Computed values

Q: What does AMSET without the carriers' screening of phonons (r²SCAN's bands fitted to HSE06's, with spin-orbit coupling) give for tetragonal Li2 Si1 Te4 Zn1 (I-42m)?
A: The AMSET carrier mobility at an n-type doping level of 10¹⁹ cm⁻³ and T = 900 K is 26 cm² V⁻¹ s⁻¹.